Computed values

HF/trifluoroacetic acid at 175 °C and 3000 Pa by B3LYP-D3(BJ) saddle energies with OrbMol vibrations in Eyring rates (remark: the pressure is the additive's, beside 1,000 Pa of HF) → relative contribution of the additive-assisted pathway to the total nitride etch rate 0.99, log10 of the nitride selectivity 6.44